DFT results

Q: What does transition-state theory on HSE06-D3(BJ)//r2SCAN+rVV10 with a ωB97M-V cluster correction give for the etch step (*O)3Si(CH3) + H2O(g) → (*O)2Si(CH3)(OH) + *OH (H2O breaking the Si-O back bond) on amorphous SiO2 with a surface Si-CH3 density of 4.1 nm⁻² (Si center with bond distances of 1.62, 1.64 and 1.67 Å to O and 1.85 Å to C before reaction, 1.62 Å bond cleaved, 1.45 nm² simulation cell) (remark: r2SCAN+rVV10 missed its lab check on barriers; may include the release of crowding strain; one patch of a glass that a learned potential made; one site of one small amorphous model)?
A: The log10 of the reaction rate per free site in s⁻¹ from the gas phase at 1 Torr and 25 °C is -18.2, the log10 of the reaction rate per free site in s⁻¹ from the gas phase at 1 Torr and 250 °C is -9.5, the log10 of the reaction rate per free site in s⁻¹ from the gas phase at 1 Torr and 600 °C is -4.8, the log₁₀[k(25 °C)/s⁻¹] for reaction from the adsorbed complex is -13.9, the log₁₀[k(250 °C)/s⁻¹] for reaction from the adsorbed complex is -3.3 and the log₁₀[k(600 °C)/s⁻¹] for reaction from the adsorbed complex is 2.3.

Task: estimate the transition-state theory on rev-vdW-DF2//r2SCAN+rVV10 result for the reaction SiH3CH3(g) → SiH2CH3* + H* (dissociative adsorption) at two neighbouring atoms of a step's edge (bare Si and bare Si) on otherwise H-terminated Si(001)-(2×1) with nonrebonded SB steps (periodic surface cell, 4.73 nm²) (remark: r2SCAN+rVV10 missed its lab check on barriers; a spin crossing wasn't calculated).
Answer: log10 of the reaction rate per free site in s⁻¹ from the gas at 1 Torr and 400 °C 3.7, log10 of the reaction rate per free site in s⁻¹ from the gas at 1 Torr and 600 °C 3.3, log10 of the reaction rate per free site in s⁻¹ from the gas at 1 Torr and 800 °C 3.1, log10 of the reaction rate per free site in s⁻¹ from the gas at 1 Torr and 1000 °C 3.0, lg(k/s⁻¹), adsorbed state → TS, at 400 °C 11.3 and lg(k/s⁻¹), adsorbed state → TS, at 600 °C 11.5

Q: What does transition-state theory on r2SCAN+rVV10 give for the reaction SiH4(g) → SiH3* + H* (dissociative adsorption; SiH3 goes to the Ge atom and H to the Si atom) at two neighbouring rebonded atoms at a step's foot (bare Si and bare Ge) on H-covered Si(001)-(2×1) with rebonded SB step edges, apart from the reacting sites (periodic surface cell, 4.73 nm²) (remark: this method missed its lab check on barriers)?
A: The log10 of the reaction rate per free site in s⁻¹ from the gas at 1 Torr and 400 °C is 4.4, the log10 of the reaction rate per free site in s⁻¹ from the gas at 1 Torr and 600 °C is 4.2, the log10 of the reaction rate per free site in s⁻¹ from the gas at 1 Torr and 800 °C is 4.1, the log10 of the reaction rate per free site in s⁻¹ from the gas at 1 Torr and 1000 °C is 4.0, the lg(k/s⁻¹), adsorbed state → TS, at 400 °C is 11.5 and the lg(k/s⁻¹), adsorbed state → TS, at 600 °C is 11.6.